Calculations on La on Hf's site in a stack of monoclinic HfO2(010) between Mo(110) electrodes (5.4 Å from the electrode's outer plane at interface 1, in the monoclinic HfO2, at a site bonded to 7 O, 9.4×10¹³ per cm²) with r²SCAN (remark: one site in one model; not checked against measurements) yield a defect formation energy (DFE) at the electrode's E_F, w.r.t. La(dhcp) and Hf(hcp) of 1.01 eV.
With LAK, we obtain for F_i in the amorphous HfO₂ plus amorphous SiO₂ stack between TiN(001) electrodes, with an excess O areal density of 1.7 nm⁻² (11.1 Å from the electrode's outer plane at interface 1 (with the amorphous HfO2) and 1.1 Å from the boundary between the oxides, in the amorphous HfO2, 8.6×10¹³ per cm²) (remark: one site in one model; includes a wider rearrangement of the stack; only one void was searched; not checked against measurements) an E_f(E_F,electrode) relative to molecular F₂ of -4.44 eV.
Calculations on F-substituted N site in an a-HfO₂ layer stack contacted by TiN(001) electrodes (at interface 1, in the electrode monolayer next to the oxide, with 5 Ti–defect bonds, 8.6×10¹³ cm⁻²) with LAK (remark: one site in one model; not checked against measurements) yield an E_f at the electrode's E_F (F₂ and N₂ molecule references) of -1.88 eV.